AlSeH (No. 1); HISS; computed smallest valence-to-conduction band gap at the same k-point: 3.918 eV